Simulation summary

CePtSi$_{2}$ (Cmcm), (001)-oriented surface, 4.2 Å film; MACE-MPA-0 (machine-learned potential); specific surface energy 1.12 J m⁻²
Hg$_{2}$PBr (R3m), (11$\bar{2}$0)-oriented surface, 4.3 Å film; PBE; mean NN distance 2.483 Å; film thickness t from the outermost nuclear positions 3.063 Å; minimum distance between any two atoms 2.435 Å
FeB-type TiSi (Pnma), neutral Si vacancy, 32-atom cell, Si-rich; PET-MAD-S 1.6 (machine-learned potential); ΔE$_{f}$ 2.34 eV
Ta$_{2}$NbCN$_{2}$ (Amm2), (010)-oriented surface, 13.8 Å film; PBE; specific surface energy 3.13 J m⁻²